| Crystal | Space group | System | Theory | Remark | Result |
|---|---|---|---|---|---|
| scandium trialuminide (Al$_{3}$Sc) | Pm$\bar{3}$m | Ru randomly substituted for Al, defect-to-lattice-site ratio 2.9:100, corresponding to 4% of the aluminum positions | PBEsol | - | g(E$_{F}$), electronic density of states per atom at the Fermi level 0.38 states/(eV atom) |
| iridium (Ir) | Fm$\bar{3}$m | Pt randomly substituted for Ir, concentration of 25.0 per 100 host sites | LDA on PBEsol geometries | - | g(E$_{F}$), electronic density of states per atom at the Fermi level 1.1 states/(eV atom) |
| amorphous phase of Ti$_{54}$Al$_{36}$C$_{10}$ | - | from a melt-quench simulation | LDA on PBEsol geometries | some light atoms bonded to each other; a learned potential made the glass | electronic DOS N(ε$_{F}$) per atom 0.86 states/(eV atom) |
| YSi | Cmcm | randomly placed Si vacancies, 6.2 per 100 lattice sites, or 12% of the Si sites, begun with parallel moments | PBEsol | relaxed without spin | g(E$_{F}$), electronic density of states per atom at the Fermi level 0.69 states/(eV atom) |
| copper dialuminide (CuAl$_{2}$) | I4/mcm | randomly distributed B interstitials, concentration of 11.9 per 100 host sites | LDA on PBEsol geometries | the interstitials may not be on their most stable site | g(E$_{F}$), electronic density of states per atom at the Fermi level 0.28 states/(eV atom) |
| tantalum disilicide (TaSi$_{2}$) | P6$_{2}$22 | freestanding 0.43-nm-thick (10$\bar{1}$1)-oriented thin film, 11-layer slab, Si-terminated on both sides, outermost Si–Si interlayer spacing 0.67 Å before relaxation | PBEsol on rescaled r2SCAN geometries | functionals differ widely on its moments | g(E$_{F}$), electronic density of states per atom at the Fermi level 0.891 states/(eV atom) |
| aluminium (Al) | Fm$\bar{3}$m | Ge randomly substituted for Al, concentration of 25.0 per 100 host sites | PBEsol | - | g(E$_{F}$), electronic density of states per atom at the Fermi level 0.41 states/(eV atom) |
| RuAl | Pm-3m | free-standing 4.01 nm thick (110) film, 19 atomic layers | RPBE on rescaled r2SCAN geometries | a slightly lower magnetic state may exist | g(E$_{F}$), electronic density of states per atom at the Fermi level 0.902 states/(eV atom) |
| gold (Au) | Fm$\bar{3}$m | freestanding 1.19-nm-thick (111)-oriented thin film, slab of 5 atomic layers, ordered H adlayer (6.8 atoms/nm²) on the top surface | PBEsol + non-self-consistent spin-orbit coupling on rescaled r2SCAN geometries | - | DOS(E$_{F}$) normalised by the number of atoms in the conductor 0.318 states/(eV atom) |
| TaN | Fm-3m | free-standing 0.47 nm thick (110) film, 3 atomic layers | RPBE on rescaled r2SCAN geometries | functionals differ widely on its moments | g(E$_{F}$), electronic density of states per atom at the Fermi level 0.577 states/(eV atom) |
| titanium monoaluminide (TiAl) | P4/mmm | Cl randomly substituted for Al, defect-to-lattice-site ratio 5.9:100, corresponding to 12% of the aluminum positions | LDA on PBEsol geometries | many defects may have changed form on relaxing | g(E$_{F}$), electronic density of states per atom at the Fermi level 0.88 states/(eV atom) |
| nickel monosilicide (NiSi) | Pnma | freestanding 1.28-nm-thick (100)-oriented thin film, 20 atomic planes, both surfaces ending in Si 0.87 Å above the adjacent Ni plane as cut, ordered H overlayer adsorbed on the upper surface at a coverage of 5.4 atoms nm⁻² | PBEsol on rescaled r2SCAN geometries | - | DOS(E$_{F}$) normalised by the number of atoms in the conductor 0.284 states/(eV atom) |
| titanium mononitride (TiN) | Fm$\bar{3}$m | S randomly substituted for N, defect-to-lattice-site ratio 2.9:100, corresponding to 6% of the nitrogen positions | LDA on PBEsol geometries | - | g(E$_{F}$), electronic density of states per atom at the Fermi level 0.41 states/(eV atom) |
| metallic rhodium (Rh) | Fm$\bar{3}$m | W randomly substituted for Rh, concentration of 2.9 per 100 host sites | LDA on PBEsol geometries | - | g(E$_{F}$), electronic density of states per atom at the Fermi level 1.2 states/(eV atom) |
| Al-Hf compound Al$_{3}$Hf | I4/mmm | freestanding 1.11-nm-thick (001)-oriented thin film, tI8 D0₂₂ lattice, 5 layers thick, both surfaces Al-terminated | PBEsol + non-self-consistent spin-orbit coupling on rescaled r2SCAN geometries | - | g(E$_{F}$), electronic density of states per atom at the Fermi level 0.363 states/(eV atom) |
| dicobalt silicide (Co$_{2}$Si) | Pnma | random distribution of silicon vacancies, 9% Si-site defects, equivalent to 3.1 in every 100 lattice sites, spins initialized ferromagnetically | PBEsol | any ferromagnetism of this host is weak, and may not be real | g(E$_{F}$), electronic density of states per atom at the Fermi level 0.99 states/(eV atom) |
| osmium monosilicide (OsSi) | Pm$\bar{3}$m | freestanding 0.44-nm-thick (100)-oriented thin film, 3-layer slab, Si-terminated on both sides | PBEsol on rescaled r2SCAN geometries | - | g(E$_{F}$), electronic density of states per atom at the Fermi level 0.403 states/(eV atom) |
| Pt-Al compound Pt$_{2}$Al$_{3}$ | P$\bar{3}$m1 | freestanding 2.08-nm-thick (0001)-oriented thin film, 20-atomic-layer slab, Al-terminated on both sides, unrelaxed spacing of 0.97 Å to the subsurface Pt layer | RPBE on rescaled r2SCAN geometries | - | g(E$_{F}$), electronic density of states per atom at the Fermi level 0.185 states/(eV atom) |
| amorphous phase of Ta$_{48}$N$_{12}$O$_{40}$ | - | from a melt-quench simulation | LDA on PBEsol geometries | not fully relaxed; a learned potential made the glass | electronic DOS N(ε$_{F}$) per atom 0.31 states/(eV atom) |
| wolfram (W) | Im$\bar{3}$m | S randomly substituted for W, concentration of 6.0 per 100 host sites | LDA on PBEsol geometries | not fully relaxed | g(E$_{F}$), electronic density of states per atom at the Fermi level 0.48 states/(eV atom) |
| platinum dialuminide (PtAl$_{2}$) | Fm$\bar{3}$m | unsupported nanowire of diameter 1.46 nm with its axis along [110], made, 41 atoms/cell, cell formula Al$_{27}$Pt$_{14}$ | r2SCAN | - | g(E$_{F}$), electronic density of states per atom at the Fermi level 0.255 states/(eV atom) |
| Ni-Al compound Ni$_{2}$Al$_{3}$ | P$\bar{3}$m1 | unsupported nanowire of diameter 0.47 nm with its axis along [10$\bar{1}$0], made, 9 atoms/cell, cell formula Al$_{5}$Ni$_{4}$ | PBEsol on rescaled r2SCAN geometries | partly reconstructed from the ideal cut; functionals differ widely on its moments; its moments gain little, and may vanish with more k-points | g(E$_{F}$), electronic density of states per atom at the Fermi level 0.784 states/(eV atom) |
| Os | P63/mmc | free-standing 0.65 nm thick (0001) film, 3 atomic layers, with 7.7 F atoms/nm² adsorbed in an ordered layer on the top face | r2SCAN | - | DOS(E$_{F}$) normalised by the number of atoms in the conductor 0.527 states/(eV atom) |
| Sc-Al compound ScAl | Pm$\bar{3}$m | freestanding 0.95-nm-thick (110)-oriented thin film, thickness of 4 atomic planes | RPBE on rescaled r2SCAN geometries | - | g(E$_{F}$), electronic density of states per atom at the Fermi level 0.626 states/(eV atom) |